Computed values

With PBEsol, we obtain for a (100)-oriented surface of PdAg₂ (Pnma) (11.5 Å thin film) a surface energy of 1.41 J/m2.
With HSE06+D3(BJ), we obtain for Hf₃SSe₂Te₃ (R3) a computed smallest direct gap of 1.270 eV.
With GAM, we obtain for Ta₂W₂Mo₃P₇ (P3m1) (remark: doubtful) a density of states within about 0.4 eV of the Fermi level of 0.376 states/eV per atom.
Calculations on the (110) surface of NbCoNiAl (F-43m) (8.3 Å film) with PBEsol yield a surface energy of 2.11 J/m2.